{"formula": "CrZr3Te8", "sg": "R-3m, #166", "xc": "r²SCAN+rVV10", "field gradient Vzz (Cr) [×10²¹ V/m²]": -2.10, "field gradient's asymmetry (Cr)": 0.01, "quadrupole coupling size (Cr) [MHz]": 7.61, "highest NQR line (Cr) [MHz]": 3.80, "field gradient Vzz (Zr) [×10²¹ V/m²]": -4.07, "field gradient's asymmetry (Zr)": 0.21}